First-principles data

- reconstructed SrO-terminated tetragonal SrTiO₃(001) after hydroxylation, with bridging OH on two Sr and lattice OH, in which 6.6 OH per nm² have been replaced by F, 1.21 nm^2 surface supercell: r²SCAN+rVV10 (remark: from a provisional projection) mean F-Sr ICOHP for added fluorine bonded to 2 Sr -1.28 eV, mean BO(F–Sr) by ICOBI, added F bonded to 2 Sr 0.15